DFT results

D019 WIr3 [P63/mmc], Ru(W) center, on 1 of 6 sublattice sites by HSE06 => electronic density of states near the Fermi level (within about 0.4 eV) 0.513 states/eV per atom
Hf1 Mo3 V8 [P3m1], Mn(V) center (site 4 of 4), on 1 of 24 sublattice sites by PBEsol => electronic density of states near the Fermi level (within about 0.4 eV) 0.845 states/eV per atom
spinel Mg2VO4, Cr(V) center, on 1 of 4 sublattice sites by PBEsol => electronic density of states near the Fermi level (within about 0.4 eV) 0.358 states/eV per atom, near-E_F spin polarization 99.60 %, total spin magnetic moment of the cell 5 Bohr magnetons, maximum local spin moment 1.727 Bohr magnetons
B1 Ba1 Rh1 [P4/nmm], Ag(Rh) center, on 1 of 8 sublattice sites by HSE06 => electronic density of states near the Fermi level (within about 0.4 eV) 0.502 states/eV per atom
Sc7Te [Cmcm], S substituting for Te, 1 in 4 by LDA => electronic density of states near the Fermi level (within about 0.4 eV) 1.390 states/eV per atom
Ni7 Pd3 [P-6m2], Fe(Ni) center (site 2 of 4), 14.3% Fe substitution by TPSS => electronic density of states near the Fermi level (within about 0.4 eV) 1.419 states/eV per atom, near-E_F spin polarization -56.14 %, total spin magnetic moment of the cell 7.348 Bohr magnetons, maximum local spin moment 2.644 Bohr magnetons
B1 C5 Mo2 Si2 Ta2 [Cm], closely spaced dopants by MS1 => electronic density of states near the Fermi level (within about 0.4 eV) 0.456 states/eV per atom
Ta2N [P-31m], Ge substituting for Ta, 5.56% Ge by r2SCAN => electronic density of states near the Fermi level (within about 0.4 eV) 0.332 states/eV per atom